Computed values

Calculations on the (20-1) facet of monoclinic CdCl2 [C2/m] (against: Si) with band alignment (HSE06, as a correction to r2SCAN+rVV10) yield a HSE06 electron injection barrier from Si of 0.02 eV, a HSE06 valence band offset Ev(Si) − Ev(material) of 3.26 eV and a lowest barrier to carrier injection from silicon with the HSE06 hybrid functional of 0.02 eV.